Simulation summary

DFT-r2SCAN run on Ni6AuZnN2 in Fm-3m finished: ΔH_f = -0.10 eV per atom